Calculations on GaAlNP (R3m) (at a pressure of 4 GPa) with DFT-PBEsol yield a volume of 14.9 Å³/atom.
Calculations on MgLuNi2P2 (P-3m1) with r²SCAN+rVV10 yield a density of states within about 0.2 eV of the Fermi level of 0.373 states/eV per atom.
Calculations on Sc3AgAl3Ge2 (P-62m) with DFT-r2SCAN yield a density of states within about 0.2 eV of the Fermi level of 0.517 states/eV per atom.
With DFT-r2SCAN, we obtain for CoAs2 (P21/c) (-1% uniaxial strain along [010]) (remark: without LO-TO splitting) a highest zone-center phonon frequency of 328 cm-1.
Calculations on Sr4Au2AsP (P2/m) with r²SCAN+D3(BJ)-ATM yield a volume of 31.4 Å³/atom.
With PET-OMAD-S (machine-learned potential), we obtain for HgZn3S3Se (R3m) a bulk modulus of 67 GPa.
Calculations on Hf3TiSe5Te3 (P3m1) with rVV10 yield a density of states within about 0.4 eV of the Fermi level of 0.328 states/eV per atom, a shear modulus (Hill average) of 20.67 GPa, a Young's modulus (Hill average) of 51.22 GPa, an elastic constant C11 of 90.15 GPa, an elastic constant C12 of 19.78 GPa and an elastic constant C13 of 12.74 GPa.
With DFT-HSE06, we obtain for HfO2 (Pca21) a computed band gap of 6.01 eV. Experimentally, HfO2 (phase not stated) has a band gap of 5.9 eV.